Simulation summary

Formula  Symmetry  Method  Remark  Magnetic moment [μB/atom]
monoclinic V12MgSr3O32  C2/m  r2SCAN+U  the magnetic order is undecided  0.08